{"formula": "boron arsenide", "sg": "F-43m", "case": "sheared along [1-10] on (111), cell otherwise free to relax", "xc": "r²SCAN", "B-As bond length (most elongated bond of this type) under a shear strain of 0% [Å]": 2.072, "B-As bond length (most elongated bond of this type) under a shear strain of 1.4% [Å]": 2.073, "B-As bond length (most elongated bond of this type) under a shear strain of 3.5% [Å]": 2.074, "B-As bond length (most elongated bond of this type) under a shear strain of 7% [Å]": 2.079, "B-As bond length (most elongated bond of this type) under a shear strain of 10.5% [Å]": 2.087, "B-As bond length (most elongated bond of this type) under a shear strain of 14% [Å]": 2.099}